Simulation summary

1. Rb$_{2}$LiGdBr$_{6}$ in Fm$\bar{3}$m, no. 225: r2SCAN+rVV10 hole effective density of states (Nv) at 300 K 3.8e+20 cm⁻³, E(VB) − E(VB−1) in the spin channel of the valence-band maximum 0.00 eV, ΔE to VB top of opposite spin 0.00 eV
2. La$_{2}$YNi$_{2}$ in P4/mbm, no. 127: r2SCAN N(E$_{F}$) 0.95 per eV per atom
3. Ba2ThCd2Sb4 in C2/m: r2SCAN+rVV10 E$_{form}$ -1.0 eV per atom
4. Li$_{4}$CeSc$_{3}$S$_{8}$ in R$\bar{3}$m, no. 166: r2SCAN E$_{form}$ -2.0 eV per atom
5. Ba$_{3}$Pt$_{2}$ in R$\bar{3}$c, no. 167: r2SCAN J$_{s}$ 0.011 T, spin polarization of the density of states at the Fermi level -34 %
6. Sr$_{2}$MgZn$_{3}$ in Fmmm, no. 69: r2SCAN nearest-neighbour spacing d(Zn–Zn) 2.59 Å, nearest-neighbour Mg–Zn distance 2.79 Å, nearest-neighbour Sr–Zn distance 3.36 Å, nearest-neighbour Sr–Mg distance 3.45 Å
7. MgInMoF$_{6}$ in P$\bar{3}$1c, no. 163: r2SCAN+U magnetic moment per atom 0.3 μ_B/atom
8. K3Au3Bi2 in R-3m: HSE06 calculated minimum direct band gap 1.21 eV, calculated band gap with SOC 0.74 eV, calculated E$_{g}$^dir (with SOC) 0.74 eV
9. HoPt3 in Pm-3m: r2SCAN bulk elastic modulus 194 GPa
10. MgNi$_{3}$P$_{2}$ in C2/m, no. 12: r2SCAN volume-specific absorption cross-section σ$_{abs}$/V of a small sphere in H₂O (400–700 nm) 18 μm²/μm³, volume-specific absorption cross-section σ$_{abs}$/V of a small sphere in H₂O (700–1350 nm) 5.3 μm²/μm³
11. Cu$_{8}$In$_{3}$Sn in P3m1, no. 156: r2SCAN DOS(E$_{F}$) (with SOC) 0.21 per eV per atom
12. Ag$_{9}$InAl$_{2}$ in P4/mmm, no. 123: r2SCAN (ρλ)_max (worst transport axis) 10.2 ×10⁻¹⁶ Ω m²
13. ZrTaRu in Cmcm, no. 63, 99Ru Mössbauer resonance: r2SCAN δ$_{IS}$ (Ru, rel. to Ru metal) -0.02 mm/s, eQV_zz(Ru) -0.15 mm/s, electric field gradient (EFG) V$_{zz}$ at ruthenium nuclei -1.94 ×10²¹ V/m², Ru-site field-gradient asymmetry parameter 0.82
14. Ca$_{2}$Al$_{3}$Ge in R$\bar{3}$m, no. 166: r2SCAN magnitude of the Al quadrupole coupling constant 7.07 MHz, maximum aluminum nuclear quadrupole resonance (NQR) frequency 2.01 MHz, electric field gradient (EFG) V$_{zz}$ at germanium nuclei 6.27 ×10²¹ V/m², Ge-site field-gradient asymmetry parameter 0.00, magnitude of the Ge quadrupole coupling constant 29.7 MHz, maximum germanium nuclear quadrupole resonance (NQR) frequency 4.95 MHz
15. Ba3Fe3TaSi2O14 in P321: HSE06 calculated minimum direct band gap 4.28 eV, calculated band gap with SOC 4.09 eV
16. BaMg$_{10}$Zn$_{2}$ in Fmmm, no. 69: r2SCAN (ρλ)_max (worst transport axis) 25.9 ×10⁻¹⁶ Ω m²